With r2SCAN meta-GGA, we obtain for the (001) surface of V2Rh3 (Immm) (20.6 Å film) a WF of 4.2 eV.
With r2SCAN meta-GGA, we obtain for the NiAs-type ScTe (11$\bar{2}$0) surface (14.1-Å-thick slab) a WF of 3.4 eV.
Calculations on the cubic PdAuIn$_2$ (1 1 0) surface (Fm$\bar{3}$m) (4.7-Å-thick slab) with r2SCAN meta-GGA yield a WF of 4.4 eV.
With DFT-LDA, we obtain for a two-dimensional structure of monoclinic NbSn$_2$PtS$_8$ (P2/m) (2 monolayers) a WF of 5.9 eV.